First-principles data

Al8Pb in I4/mmm, no. 139
functional: PET-MAD-S 1.6 (machine-learned potential)
c44: 26.58 GPa
Hill-averaged Poisson ratio: 0.380
polycrystalline longitudinal sound velocity: 4.856 km/s
vt (polycrystal): 2.136 km/s
Debye temperature ΘD from the average sound velocity: 275.0 K

C14H14N4O4 in P-1, no. 2
functional: DD-PBE0
theoretical bandgap: 4.85 eV